formula & space group & case & method & conduction band minimum below the vacuum level [eV] \\
\hline
TaMoO4 & I41md & (110) surface, 9.7 Å film & DFT-HSE06 & 5.06 \\